Calculated properties

1. gaseous triethylgallium (GaEt3), C atom (bonded to 2 H, C and Ga; one of 3 alike), isolated molecule: RPBE ΔSCF on r2SCAN+rVV10 geometries (remark: its lab check passed, but lacked some of these elements) C 1s ionization potential (IP, relative to vacuum, aligned to one experimental line) 289.45 eV, C 1s BE shift from C with 4 bonded H neighbors in CH$_{4}$ vapor -1.39 eV
2. surface decomposition of NH$_{3}$* to NH$_{2}$* + H* on the Al termination of Al$_{3}$Ti(110): harmonic transition-state theory on rev-vdW-DF2 (remark: this method missed its lab check on barriers) log10(k$_{f}$/s⁻¹) at 200 °C 2.0, log10(k$_{f}$/s⁻¹) at 300 °C 3.8, log10(k$_{f}$/s⁻¹) at 400 °C 5.0, log10 of the reverse rate coefficient in s⁻¹ per surface site at 300 °C, for unit coverages of the reacting species 0.8, log10 of the reaction probability per gas-surface collision at 300 °C -4.5
3. GeSi$_{3}$ (P$\bar{4}$m2), chromium replacing germanium, an ordered alloy, in the growth that favours it most, with chemical potentials relative to the elements of -0.79 eV for Cr and 0 eV for Ge: r2SCAN with HSE06 band edges (remark: the defect may not keep this charge in a larger cell; not checked against measurements) formation energy in the -2 charge state with the Fermi level at the valence band maximum 5.37 eV
4. rutile TiO2 with 1 Zr for Ti in 8 formula units, stress-free, space group C2/m, the ideal rutile cell's axes a ≤ b, single domain at 0 K and fixed strain: r2SCAN+rVV10 with PBEsol's Born charges and ε∞ (remark: this method missed its lab check; undoped rutile TiO2 comes out much too soft) mean static relative permittivity 190, ε$_{a}$(0) 162, static dielectric tensor component ε$_{bb}$ 162, static dielectric tensor component ε$_{cc}$ 245
5. amorphous mixed oxide of indium, gallium and zinc in the atomic proportions 3:1:2, O atom (bonded to 4 In at 2.07 to 2.42 Å), defect-free, quenched sample 4: LAK on r2SCAN geometries (remark: such values missed their lab check; a learned potential made the glass) ¹⁷O NMR quadrupolar coupling parameter C_Q -3.00 MHz
6. CH2NH adsorbed on Si-terminated TaSi2(10-12): rev-vdW-DF2 (remark: the surface itself rearranges) adsorption zero-point energy difference, adsorbed minus free state 0.09 eV, net charge of the adsorbed species by Bader analysis -1.15 e, ΔΦ (after minus before adsorption) at one adsorbate per 1.53 nm² -0.28 eV, ω$_{max}$ of the adsorbate (harmonic) 3353 1/cm
7. TiSi (Pnma), free-standing (001) nanofilm (thickness 1.25 nm), 20 atomic layers, both faces Si/Ti-terminated and cut 1.13 Å above the next Si/Ti layer, 300 K, current along [100]: PBEsol on rescaled r2SCAN geometries (remark: not checked against measurements) ballistic conductance per unit width G/W 4.04 G₀/nm, ballistic conductance per unit cross-sectional area 0.252 ×10¹⁵ S/m², ballistic conductance per unit area relative to bulk 0.993, (σ/τ)/(σ/τ)_bulk at equal constant τ 0.415
8. amorphous InGaZnO$_{4}$, O atom (bonded to 1 In, 1 Ga and 1 Zn; 2.23 Å from the defect) at interstitial H (charge +1; as a hydroxyl; nearest metals Zn at 2.4 Å, Ga at 2.5 Å, In at 2.8 Å, In at 2.9 Å and Zn at 2.9 Å): HSE06 on r2SCAN geometries (remark: such values missed their lab check; a learned potential made the glass; includes a lasting rearrangement of the glass) ¹⁷O NMR quadrupolar coupling parameter C_Q 5.42 MHz
9. bare W(110), reaction Hf(OtBu)4 → Hf(OtBu)3* + OtBu* (Hf(OtBu)4 = tetrakis(tert-butoxo)hafnium) at a full inhibitor layer of (dimethylamino)trimethylsilane (bound by SiMe3(NMe2) → SiC5H14N* + ½ H2; 2.0 per nm²), 1.48 nm² cell, gas at 10 Pa: transition-state theory on optB88-vdW//r2SCAN+rVV10 (remark: not checked against measurements; from a constrained structure, not a true saddle; the final products' energy is unknown; the inhibitors move aside, over an unknown barrier; with estimated vibrations) log10(r$_{net}$ / s⁻¹) per site at 150 °C, competing reactions neglected -40.9, log10(r$_{net}$ / s⁻¹) per site at 250 °C, competing reactions neglected -34.5, log10(r$_{net}$ / s⁻¹) per site at 350 °C, competing reactions neglected -30.1
10. gas-phase ion-pair formation e⁻ + BCl(OiPr) → BCl⁻ + OiPr⁺ (rearranged) + e⁻: PBE0-D3(BJ)//ωB97X-D3(BJ) (remark: not checked against measurements) E$_{th}$ (thermochemical, 0 K) 9.91 eV
11. Ru$_{2}$Al$_{3}$ (I4/mmm), titanium replacing ruthenium: PBEsol + defect scattering theory (remark: not checked against measurements) orientationally averaged specific residual resistivity (dilute limit) 28.7 μΩ cm per at.%
12. a-Si$_{3}$N$_{4}$ surface bearing 4.3 NH$_{2}$ groups and 4.3 NH groups per nm², aniline adsorbed, 1.16 nm² cell: ωB97M-V//r2SCAN+rVV10 (remark: not checked against measurements; one patch of a glass that a learned potential made; the reference surface relaxed to a lower form; the slab has a lower form) adsorption energy for molecular (undissociated) adsorption, negative if favourable -0.91 eV
13. Hf-doped layered hexagonal Al$_{0.75}$Sc$_{0.25}$N with charge-compensating cation vacancies (Hf on 6.25%, vacancies on 2.08% of cation sites), layers held flat, stress-free, one quasi-random Al32Sc12Hf3N48 cell: r2SCAN+rVV10 volume per cation 21.82 Å^3, c-to-a ratio 1.256
14. Hf(NMe2)4 adsorbed on bare GaN(10-10), coverage 0.55 per nm², intact: r2SCAN+rVV10 net charge of the adsorbed species by Bader partitioning 0.16 e, vacuum energy level shift on adsorption -0.89 eV
15. C at the coincidence interface of Mo(001) with TiN(001), one solute atom per 0.79 nm², matched at 8:9 surface cells, rotated by 45°, TiN strained by -0.7% and -0.7%: r2SCAN (remark: not checked against measurements; an idealized interface, with no sites tried inside the TiN) fracture-surface segregation energy of an interstitial solute relative to bulk Mo, solute on the TiN side (negative if bound) 0.66 eV
16. 3C-SiC (F-43m) with N on 3.7% of the Si sites (1.8×10²¹ cm⁻³), periodic array of neutral dopants, at the undoped r2SCAN lattice, site symmetry 3m, no spin-orbit coupling: HSE06 on r2SCAN geometries (remark: not checked against measurements; one dopant per cell can't show mixed charge states) free-carrier-to-dopant ratio n$_{free}$/N$_{dop}$ (carriers in host bands) 0.00
17. atomic Ru adsorbed on Ru(0001) precovered with 9.8 NH per nm², 1.02 nm² cell: r2SCAN+rVV10//rev-vdW-DF2 (remark: the same calculation in rev-vdW-DF2 missed its lab check on clean surfaces) formation energy against Ru(s) 2.49 eV, ΔE$_{ads}$ relative to the clean surface (positive = weaker adsorption) 1.12 eV
18. bare RuAl(110) surface, W atom (in Cl3W; bonded to 3 Cl, and to 2 Ru and 2 Al of the surface) of reacted WCl5 (split into Cl3W (on Al and Ru) and 2 × Cl (on Al and Ru)), coverage 1.00 per nm²: RPBE ΔSCF on r2SCAN+rVV10 geometries (remark: its lab check passed, but had no case like this; its calibration, in a metal, may not carry over; other products may be lower; less sure for a transition metal in a compound) BE(W 4f7/2) relative to the Fermi edge with single-line experimental calibration 32.53 eV
19. diamond cubic Si, iron substitutional, net spin 4 μB at charge 0 and 5 μB at charge -1: DD-r2SCAN + one-dimensional multiphonon theory with HSE06 coupling (remark: the spin is unsure; from an extrapolated curve; other routes probably dominate; such values missed their lab check badly, and real capture can be far faster) direct nonradiative multiphonon hole capture cross section at T = 300 K, initial charge state -1 2.4e-18 cm²
20. (2 1 0) Mo$_{3}$Si surface (Pm$\bar{3}$n), outer planes as cut: Mo/Si/Mo/Mo4Si at depths of 0.0/0.5/1.1/1.6 Å: r2SCAN+rVV10//rev-vdW-DF2 (remark: not checked against measurements) surface energy per unit area (at mid-range chemical potentials) 3.17 J/m^2
21. Ruddlesden-Popper Sr2TiO4, (001) film at -1% biaxial strain, space group I4/mmm: r2SCAN+rVV10 (remark: not checked against measurements) relative contribution of O orbitals to the VB edge 0.97, Ti weight at the conduction band minimum (CBM) 0.95
22. AlB2-type TaB$_{2}$ (P6/mmm): RPBE + Boltzmann transport (remark: the same calculation in r2SCAN missed its lab check) electron-phonon resistivity at 373 K along [100] 15.9 micro-ohm cm, phonon-limited electrical resistivity along c at 373 K 15.7 micro-ohm cm, direction-averaged phonon-limited resistivity at 373 K 15.8 micro-ohm cm
23. Rh (Fm$\bar{3}$m), free-standing [110] nanowire (d = 0.63 nm), 6 atoms per repeat: PBEsol on rescaled r2SCAN geometries (remark: this method missed its lab check on elements' work functions) work function 4.83 eV
24. TiAlN$_{2}$ (I4$_{1}$/amd), fluorine trapped by the aluminum vacancy, F next to 1 Al and 2 Ti and 4 N, one Ti atom moved from its own site to a site of Al, including the vacancy's formation, F taken from HF with release of H2, removed Al referred to the pure element: PBEsol on rescaled r2SCAN geometries (remark: not checked against measurements) dissolution energy neglecting zero-point vibrations 5.07 eV, solution energy including r2SCAN zero-point energy 5.04 eV
25. isolated Al atom on suspended defect-free single-layer h-BN, strained 2% biaxially in tension, where it lands: r2SCAN+rVV10 Bader partial charge of aluminum 0.22 e, Hirshfeld moment on Al 0.64 Bohr magnetons, total spin magnetic moment 1 Bohr magnetons, closest Al–N distance 2.48 Å, closest Al–B distance 2.80 Å
26. Fd-3m Ge_(1−x)Bi_x with x = 1.85% (8.1×10²⁰ substitutional Bi atoms per cm³), periodic array of neutral dopants, at the undoped r2SCAN lattice, no spin-orbit coupling, conduction band edge taken at L: LAK on r2SCAN geometries (remark: not checked against measurements) free electrons per dopant 1
27. Cu$_{2}$O(100) surface bearing 5.6 bridging OH groups per nm², representing the native oxide of copper, reaction MoF6 → MoF5* + F*, 1.43 nm² cell: r2SCAN+rVV10 Bader charge of the reacting Cu atom at the transition state 0.70 e, Bader charge of the reacting O atom at the transition state -1.17 e, Bader charge of the reacting Mo atom at the transition state 2.83 e, Bader charge of the reacting F atom at the transition state -0.80 e
28. gas-phase reaction CH2C(NH2)NH2 → CH2CNH + NH3: RPBE//PBE0-D3(BJ) (remark: not checked against measurements) molar reaction enthalpy at 298 K 61.6 kJ/mol
29. the gas-phase dissociative electron attachment e⁻ + Pd(allyl)F → Pd(allyl)⁻ (rearranged) + F: B2GP-PLYP-D3(BJ)//ωB97X-D3(BJ) (remark: not checked against measurements) E$_{th}$ (thermochemical, 0 K) 3.46 eV
30. clean (101) facet of anatase-phase TiO$_{2}$, ordered monolayer of the alcohol C4H10O (R-OH → RO* + H*, R = butyl, H* on a surface anion), 5.17 molecules per nm², 2 per cell: optB88-vdW on rev-vdW-DF2 geometries (remark: this kind of calculation missed its lab check; such changes were mostly too negative; protons moved, so the layer isn't quite the equation's product) work function change upon coating (vacuum level shift, no band bending) -2.14 eV
31. baddeleyite-type HfO$_{2}$, ruthenium replacing hafnium, charge +1, spin 3/2, about C1 symmetry, nucleus: O with 1 Ru at 1.93 Å and 2 Hf at 2.11 Å, 1.93 Å from the atom with the most spin: PBEsol on HSE06 geometries a$_{iso}$(¹⁷O) -2.48 MHz, ¹⁷O anisotropic hfi parameter (A∥ − a)/2 -4.70 MHz, quadrupolar coupling constant χ of oxygen-17 -4.19 MHz, local spin population from Voronoi analysis 0.117 electrons
32. pseudomorphic V on monolayer h-BN: rev-vdW-DF2 (remark: the same calculation in r2SCAN+rVV10 missed its lab check on wetting) ΔE per atom for adding monolayer 1 from unstrained bulk metal (< 0 for wetting) 1.34 eV, per-atom energy of added monolayer 2 with the unstrained bulk metal as zero 0.40 eV, per-atom energy of added monolayer 3 with the unstrained bulk metal as zero 0.23 eV, excess surface energy of the monolayer-covered substrate over the bare substrate, bulk-metal reference 3.93 J/m^2